Calculated properties

r2SCAN+rVV10 run on a-SiO2 terminated by OH at an areal density of 4.1 nm⁻², band of the Si-O stretch of O bonded to Hf and Si (mixed with the Si-O stretch of OH bonded to Si; antisymmetric Hf-O stretch of O bonded to Hf and Si; the lower in wavenumber of 2 such; one mode per cell) at the reacting site after the step O-H* + O-HfCl3* → (O)2HfCl2* + HCl (earlier: HfCl4 binds at O-H and loses Cl as HCl), 1.5 nm² cell (remark: one small patch, and a learned potential made the glass; the product may have lower forms) finished: avg. bond length (stretching bonds) = 1.615 Å, Cartesian harmonic force constant k coupling the two atoms along their bond = 24.9 eV/Å², relative contribution of the named vibration to the band = 44 %